{"compound": "Im-3m Na(100) on Fm-3m Co2FeGa(100), fit 2", "method": "r2SCAN+rVV10", "work of separation W_sep [J m-2]": 1.07, "shortest nearest-neighbor distance across the interface [Å]": 2.89, "ΔΦ (Na relative to Co2FeGa) [eV]": -1.59}
{"compound": "film of cubic NiAl(110) on perovskite YScO3(001)", "method": "r2SCAN+rVV10", "remark": "this method failed a lab check: work of separation", "work of separation W_sep [J m-2]": 1.72}
{"compound": "film of cubic SrO(100) on tetragonal CuGaS2(101), lattice match 2", "method": "r2SCAN+rVV10", "work of separation W_sep [J m-2]": 0.580, "shortest nearest-neighbor distance across the interface [Å]": 1.89, "interface dipole (ID) [eV]": -1.69}
{"compound": "film of CsCl-type TmTl(110) on cubic CoSi2(110), lattice match 2", "method": "r2SCAN+rVV10", "work of separation W_sep [J m-2]": 2.68, "shortest nearest-neighbor distance across the interface [Å]": 2.77, "ΔΦ (TmTl relative to CoSi2) [eV]": -1.14}
{"compound": "film of orthorhombic Rh2O3(100) on tetragonal SrWO4(001)", "method": "r2SCAN+rVV10", "work of separation W_sep [J m-2]": 1.92, "shortest nearest-neighbor distance across the interface [Å]": 2.04, "interface dipole (ID) [eV]": 0.415}
{"compound": "film of tetragonal SmSF(001) on cubic KMgF3(100)", "method": "r2SCAN+rVV10", "work of separation W_sep [J m-2]": 0.627, "shortest nearest-neighbor distance across the interface [Å]": 2.64, "interface dipole (ID) [eV]": -0.233}
{"compound": "P63/m Si3N4(0001) on F-43m BeSe(111)B, fit 2", "method": "r2SCAN+rVV10", "work of separation W_sep [J m-2]": 2.06, "shortest nearest-neighbor distance across the interface [Å]": 1.81, "interface dipole (ID) [eV]": 0.135}
{"compound": "P63mc MoN(10-10) on F-43m CdS(100)", "method": "r2SCAN+rVV10", "remark": "this method failed a lab check: work of separation", "work of separation W_sep [J m-2]": 1.79}
{"compound": "Fm-3m AgBr(100) on Imma Zn2SnO4(010) [spinel (110)], fit 2", "method": "r2SCAN+rVV10", "work of separation W_sep [J m-2]": 0.833, "shortest nearest-neighbor distance across the interface [Å]": 2.23, "interface dipole (ID) [eV]": 0.289}
{"compound": "Pm-3m ErMg(110) on Pm-3m YMg(110)", "method": "r2SCAN+rVV10", "work of separation W_sep [J m-2]": 2.29, "shortest nearest-neighbor distance across the interface [Å]": 3.27, "ΔΦ (ErMg relative to YMg) [eV]": 0.0307}
{"compound": "film of cubic LaN(100) on monoclinic BiVO4(010)", "method": "r2SCAN+rVV10", "work of separation W_sep [J m-2]": 1.11, "shortest nearest-neighbor distance across the interface [Å]": 2.54, "interface dipole (ID) [eV]": -2.38}
{"compound": "film of fcc Ag(100) on monoclinic Ag2SiS3(001)", "method": "r2SCAN+rVV10", "remark": "this method failed a lab check: work of separation", "work of separation W_sep [J m-2]": 1.04}
{"compound": "film of hexagonal Zr(0001) on A15 Cr3Si(111)", "method": "r2SCAN+rVV10", "work of separation W_sep [J m-2]": 4.97, "shortest nearest-neighbor distance across the interface [Å]": 2.61, "ΔΦ (Zr relative to Cr3Si) [eV]": 0.262}
{"compound": "film of bcc Na(110) on δ-Ni2Si(100), lattice match 2", "method": "r2SCAN+rVV10", "work of separation W_sep [J m-2]": 1.75, "shortest nearest-neighbor distance across the interface [Å]": 2.91, "ΔΦ (Na relative to Ni2Si) [eV]": -1.74}
{"compound": "film of cubic SrHg(110) on orthorhombic ZrGeTe4(010)", "method": "r2SCAN+rVV10", "remark": "this method failed a lab check: work of separation", "work of separation W_sep [J m-2]": 1.28}
{"compound": "film of hexagonal Nb2AlC(10-10) on cubic LaTe(100)", "method": "r2SCAN+rVV10", "work of separation W_sep [J m-2]": 1.34, "shortest nearest-neighbor distance across the interface [Å]": 2.72, "ΔΦ (Nb2AlC relative to LaTe) [eV]": 1.36}
{"compound": "Pm-3m MgAu(100) on R-3c IrF3(01-12), fit 2", "method": "r2SCAN+rVV10", "remark": "this method failed a lab check: work of separation", "work of separation W_sep [J m-2]": 2.98}
{"compound": "Cmc21 K2S3(010) on Fm-3m MnSe(100)", "method": "r2SCAN+rVV10", "work of separation W_sep [J m-2]": 0.542, "shortest nearest-neighbor distance across the interface [Å]": 2.66, "interface dipole (ID) [eV]": -2.60}
{"compound": "P42/mnm GeO2(110) on P3121 BaZnO2(01-12)", "method": "r2SCAN+rVV10", "work of separation W_sep [J m-2]": 1.71, "shortest nearest-neighbor distance across the interface [Å]": 1.78, "interface dipole (ID) [eV]": 2.42}
{"compound": "film of D03 Fe3Al(110) on bcc W(110)", "method": "r2SCAN+rVV10", "work of separation W_sep [J m-2]": 5.17, "shortest nearest-neighbor distance across the interface [Å]": 2.59, "ΔΦ (Fe3Al relative to W) [eV]": -0.265}
{"compound": "film of hexagonal Ti3Se4(10-10) on orthorhombic ScAlN2(110) [wurtzite (10-10)]", "method": "r2SCAN+rVV10", "remark": "this method failed a lab check: work of separation", "work of separation W_sep [J m-2]": 1.94}
{"compound": "film of layered LiNbO2(0001) on TiO2(110) [P42/mnm]", "method": "r2SCAN+rVV10", "work of separation W_sep [J m-2]": 1.08, "shortest nearest-neighbor distance across the interface [Å]": 1.91, "interface dipole (ID) [eV]": -3.37}
{"compound": "film of SiC(110) [F-43m] on monoclinic ZnSiO3(110)", "method": "r2SCAN+rVV10", "work of separation W_sep [J m-2]": 2.37, "shortest nearest-neighbor distance across the interface [Å]": 1.63, "interface dipole (ID) [eV]": -0.545}
{"compound": "film of X1-La2SiO5(010) on zinc-blende ZnTe(110)", "method": "r2SCAN+rVV10", "work of separation W_sep [J m-2]": 0.637, "shortest nearest-neighbor distance across the interface [Å]": 1.89, "interface dipole (ID) [eV]": -0.314}
{"compound": "film of defect chalcopyrite ZnAl2Se4(001) on cubic Ge(100), lattice match 2", "method": "r2SCAN+rVV10", "work of separation W_sep [J m-2]": 0.748, "shortest nearest-neighbor distance across the interface [Å]": 2.46, "interface dipole (ID) [eV]": 1.68}
{"compound": "film of TaN(10-10) [P-62m] on tetragonal Ba2CaWO6(101)", "method": "r2SCAN+rVV10", "remark": "this method failed a lab check: work of separation", "work of separation W_sep [J m-2]": 2.85}
{"compound": "film of cubic GaAs(110) on tetragonal BaTiO3(100), lattice match 4", "method": "r2SCAN+rVV10", "work of separation W_sep [J m-2]": 0.613, "shortest nearest-neighbor distance across the interface [Å]": 1.97, "interface dipole (ID) [eV]": 0.0525}
{"compound": "film of β-FeSi2(201) on TiO2(100) [P42/mnm]", "method": "r2SCAN+rVV10", "work of separation W_sep [J m-2]": 1.26, "shortest nearest-neighbor distance across the interface [Å]": 1.66, "interface dipole (ID) [eV]": -0.707}
{"compound": "Pd(111) on a C-terminated WC(0001) (tungsten carbide type) substrate", "method": "r2SCAN+rVV10", "work of separation W_sep [J m-2]": 4.79, "work of adhesion W_ad (at most 2γ_metal) [J m-2]": 3.78, "θ_c [deg]": 0, "interface distance d_int [Å]": 1.57}
{"compound": "Zn(0001) on a ZnF2(110) (rutile type) substrate", "method": "r2SCAN+rVV10", "remark": "this method failed a lab check: a work of adhesion's change between two substrates", "work of separation W_sep [J m-2]": 0.430, "work of adhesion W_ad (at most 2γ_metal) [J m-2]": 0.433, "θ_c [deg]": 104}
{"compound": "Fm-3m YH2(110) on Cmcm TiSi2(010)", "method": "r2SCAN+rVV10", "work of separation W_sep [J m-2]": 2.45, "shortest nearest-neighbor distance across the interface [Å]": 1.98, "ΔΦ (YH2 relative to TiSi2) [eV]": -1.97}
{"compound": "film of cubic LaPt2(100) on orthorhombic CaZrO3(010), lattice match 2", "method": "r2SCAN+rVV10", "remark": "this method failed a lab check: work of separation", "work of separation W_sep [J m-2]": 2.33}